{"formula": "TiSi2", "sg": "Cmcm", "case": "aluminum diffusing by the vacancy mechanism, substituting for Si, with an Si vacancy partner, cell setting a < c < b, rich conditions bounded by the elemental phases or by spontaneous vacancy formation, other compounds neglected", "xc": "optB86b-vdW on r2SCAN geometries", "remark": "the same calculation in r2SCAN missed its lab check; diffusion in real samples may be far faster", "activation energy of diffusion with equilibrium vacancies (Ti-rich) [eV]": 0.71, "activation energy of diffusion with equilibrium vacancies (Si-rich) [eV]": 1.56}